Calculated properties

Crystal, System, Method, Remark, Result
Si(CH3)2(CHCH2) adspecies on the Al termination of CuAl2(001) (theta phase), -, r²SCAN+rVV10//rev-vdW-DF2, the same calculation in rev-vdW-DF2 missed its lab check, "formation energy (against CH4(g), SiH4(g) and H2(g)) 1.83 eV"
O vacancy near the o-Hf0.5Zr0.5O2(100)/a-SiO2 interface, "0.7 Å into the amorphous SiO2 from interface 2, at a site bonded to 1 Hf + 1 Si, Fermi level at the VBM of orthorhombic Hf0.5Zr0.5O2, against O2 molecules", HSE06, one site in one model; probably a metastable form; not checked against measurements, formation energy (charge +1) 1.31 eV
SiH2 adsorbed on the Pt (111) facet, -, optB88-vdW//rev-vdW-DF2, the same calculation in rev-vdW-DF2 missed its lab check, formation energy (against SiH4(g) and H2(g)) -1.78 eV
SiCl2SiCl3 adsorbed on Si-terminated C49-TiSi2(021) (axes a < c < b), -, RPBE//rev-vdW-DF2, the same calculation in rev-vdW-DF2 missed its lab check, "formation energy (against HCl(g), SiH4(g) and H2(g)) -3.23 eV"
CHNH2 adsorbed on the Co/Si-terminated CoSi2(110) surface, -, optB88-vdW//rev-vdW-DF2, the same calculation in rev-vdW-DF2 missed its lab check, "formation energy (against CH4(g), NH3(g) and H2(g)) 0.78 eV"
amorphous indium gallium zinc oxide (In:Ga:Zn = 3:1:1 in atomic ratio) with interstitial chlorine, "site optimized at q = -1 to chloride, Cl bound to In neighbors at 2.67 Å, 2.85 Å and 2.90 Å, ε_F at the CBM, Cl chemical potential from ½Cl2", HISS, a learned potential made the glass; not checked against measurements; one site in one model, formation energy (charge -1) -0.85 eV
O-site N dopant in amorphous InGaZnO (In/Ga/Zn = 4/2/3), "O site, d(In–O) = 2.05, 2.10, 2.11 Å in the defect-free cell, E_F = E_CBM, chemical potentials from ½N2 and ½O2", r2SCAN, "a learned potential made the glass; not checked against measurements, and a related check on crystals missed; one site in one model", formation energy (charge +1) 5.41 eV; formation energy (charge -1) 4.52 eV
cyclo[CH2CH2CHCHCH]* on Al/Co-terminated CoAl(110), -, optB88-vdW//rev-vdW-DF2, the same calculation in rev-vdW-DF2 missed its lab check, formation energy (against CH4(g) and H2(g)) 4.09 eV
amorphous indium gallium zinc oxide (In:Ga:Zn = 5:1:3 in atomic ratio) with interstitial oxygen, "at a site where it rests at charge 0 as a peroxide ion, with O bonded to Zn at 2.02 Å, Zn at 2.03 Å, In at 2.40 Å, and O bonded to In at 2.13 Å, In at 2.14 Å, Fermi level at the conduction band minimum, against ½O2", HSE06 (relaxed in HSE06), "a learned potential made the glass; not checked against measurements, and a related check on crystals missed; one site in one model", formation energy (charge 0) 0.87 eV
SiFI* on Si-terminated Mo3Si(110), -, r²SCAN+rVV10//rev-vdW-DF2, the same calculation in rev-vdW-DF2 missed its lab check, "formation energy (against HF(g), SiH4(g), HI(g) and H2(g)) -3.09 eV"
NH2N adsorbed on the Ru (10-15) facet, -, rev-vdW-DF2, this method missed its lab check, formation energy (against NH3(g) and H2(g)) 0.42 eV
SiClF2 adsorbed on Si-terminated tetragonal WSi2(112), -, optB88-vdW//rev-vdW-DF2, the same calculation in rev-vdW-DF2 missed its lab check, "formation energy (against HF(g), SiH4(g), HCl(g) and H2(g)) -4.44 eV"
"RhCl2/RhSi(011) (MnP-type, Si-terminated, axes b < a < c)", -, optB88-vdW//rev-vdW-DF2, "the same calculation in rev-vdW-DF2 missed its lab check; some starts fell apart, so it may be short-lived", "formation energy (against Rh(s), HCl(g) and H2(g)) -1.78 eV"
adsorbed Mo(NH3)Cl5 on β-phase Mo2N(001) with a mixed Mo–N termination, -, RPBE//rev-vdW-DF2, "the same calculation in rev-vdW-DF2 missed its lab check; some starts fell apart, so it may be short-lived", "formation energy (against Mo(s), HCl(g), NH3(g) and H2(g)) -4.22 eV"
low-density a-InGaZnO4 (5.53 g/cm³) with interstitial O, "at a site where it rests at charge 0 as a peroxide ion, with O bonded to Zn at 2.06 Å, Ga at 2.23 Å, In at 2.43 Å, and O bonded to Zn at 2.03 Å, In at 2.19 Å, Fermi level at the conduction band minimum, against ½O2", r2SCAN, "a learned potential made the glass; not checked against measurements, and a related check on crystals missed; a single hole may be bound too weakly; one site in one model", formation energy (charge -1) -0.10 eV
N on O's site in amorphous In-Ga-Zn oxide (In:Ga:Zn = 10:1:1), "at an O site originally bonded to Ga at 1.83 Å, Zn at 1.94 Å, In at 2.13 Å, Fermi level at the conduction band minimum, against ½N2 and ½O2", HSE06, "a learned potential made the glass; not checked against measurements, and a related check on crystals missed; one site in one model; may include the glass's own relaxation", formation energy (charge +1) 5.11 eV; formation energy (charge -1) 4.79 eV
CH3CH(CH2)CH3 on Al-terminated gamma-TiAl(110), -, optB88-vdW//rev-vdW-DF2, the same calculation in rev-vdW-DF2 missed its lab check, formation energy (against CH4(g) and H2(g)) 2.27 eV
"V_Si near the 4H-SiC/SiO2 interface, SiO2 on both polar faces", "5.8 Å into the 4H-SiC from interface 1, the Si face, (0001), of 4H-SiC against SiO2, at a site bonded to 4 C, Fermi level at the VBM of 4H-SiC, against Si", HISS, one site in one model; not checked against measurements, formation energy (charge -1) 9.81 eV; formation energy (charge -2) 12.54 eV; formation energy (charge -3) 15.98 eV
Ni(cyclo[C(CHCH3)CHCHCHCH])(EtCp) adsorbed on Ni-terminated δ-Ni2Si(100) (axes b < a < c), -, r²SCAN+rVV10//rev-vdW-DF2, the same calculation in rev-vdW-DF2 missed its lab check, "formation energy (against Ni(s), CH4(g) and H2(g)) 12.34 eV"
an O vacancy near the interface of amorphous HfO2 on amorphous InGa3Zn2O8, "5.0 Å into the amorphous InGa3Zn2O8 from interface 1, at a site bonded to 2 Ga + 1 Zn, Fermi level at the VBM of amorphous InGa3Zn2O8, against O2 molecules", HISS, one site in one model; includes a wider rearrangement of the stack; a lower structure may be missing; not checked against measurements, formation energy (charge +2) -4.43 eV
"CNH2 adsorbate on PtSi(011) with Si termination, indexed with axes b < a < c", -, r²SCAN+rVV10//rev-vdW-DF2, the same calculation in rev-vdW-DF2 missed its lab check; the surface itself rearranges, "formation energy (against CH4(g), NH3(g) and H2(g)) 2.11 eV"
N on O's site in amorphous In-Ga-Zn oxide (In:Ga:Zn = 2:1:1), "at an O site originally bonded to Zn at 1.98 Å, In at 2.07 Å, In at 2.15 Å, In at 2.28 Å, Fermi level at the conduction band minimum, against ½N2 and ½O2", DD-PBE0, "a learned potential made the glass; not checked against measurements, and a related check on crystals missed; one site in one model", formation energy (charge +1) 5.62 eV; formation energy (charge -1) 3.70 eV
MoI2 adsorbed on the Mo (111) facet, -, optB88-vdW//rev-vdW-DF2, the same calculation in rev-vdW-DF2 missed its lab check, "formation energy (against Mo(s), HI(g) and H2(g)) -5.00 eV"
(O2)_i in a-InGaO (In:Ga = 2:1), "at a site beside a void where it rests at charge 0 as a triplet O2 molecule, with O bonded to In at 2.60 Å, and O bonded to In at 2.54 Å, Fermi level at the conduction band minimum, against O2 gas", r2SCAN, "a learned potential made the glass; not checked against measurements, and a related check on crystals missed; without dispersion; one site in one model; includes a lasting rearrangement of the glass", formation energy (charge 0) 0.48 eV; formation energy (charge -1) -0.01 eV; formation energy (charge -2) -1.04 eV
an O vacancy holding two H in amorphous In-Ga oxide (In:Ga = 1:5), "mean over sites, Fermi level at the conduction band minimum, against ½O2 and ½H2", r2SCAN, a learned potential made the glass; not checked against measurements, formation energy (charge +2) 3.75 eV; formation energy (charge 0) 4.20 eV
SiH2OC(CF3)(CHC(CF3)(O)) adsorbed on the Cu (111) facet, -, rev-vdW-DF2, "this method missed its lab check; some starts fell apart, so it may be short-lived", "formation energy (against H2O(g), CH4(g), SiH4(g), HF(g) and H2(g)) 8.55 eV"
SiCl2CH3 adsorbate on a Sc/Si-terminated ScSi(010) slab (bulk axes c < a < b), -, rev-vdW-DF2, "this method missed its lab check; the program warned about an electronic state; some starts fell apart, so it may be short-lived", "formation energy (against CH4(g), SiH4(g), HCl(g) and H2(g)) -3.45 eV"
CH3CH(CH3)NCH(O)CHNCH(CH3)CH3 adsorbed on the Ni (111) facet, -, r²SCAN+rVV10//rev-vdW-DF2, the same calculation in rev-vdW-DF2 missed its lab check, "formation energy (against CH4(g), NH3(g), H2O(g) and H2(g)) 7.05 eV"
CoH(PF3)2 adsorbed on the Co (0001) facet, -, rev-vdW-DF2, "this method missed its lab check; some starts fell apart, so it may be short-lived", "formation energy (against Co(s), HF(g), PH3(g) and H2(g)) -4.74 eV"
Ir(cod)Cp adsorbed on Ir(211), "cod: 1,5-cyclooctadiene", optB88-vdW//rev-vdW-DF2, the same calculation in rev-vdW-DF2 missed its lab check, "formation energy (against Ir(cod)Cp(g)) -2.25 eV; formation energy (against Ir(s), CH4(g) and H2(g)) 12.08 eV"
interstitial H near the a-Al2O3/a-In3GaZn2O8 interface, "depth 2.3 Å in a-Al2O3 from interface 1, 1 O bonds at charge +1, 1 Ga + 1 In bonds at charge -1, Fermi level at the a-In3GaZn2O8 valence-band maximum, referenced to H2 molecules", r2SCAN, one site in one model; not checked against measurements, formation energy (charge +1) -1.99 eV
cyclic fragment cyclo[C(CHCH2)CHCHCHCH] on the Si-terminated IrSi(011) slab (cell axes b < a < c), -, r²SCAN+rVV10//rev-vdW-DF2, the same calculation in rev-vdW-DF2 missed its lab check, formation energy (against CH4(g) and H2(g)) 7.41 eV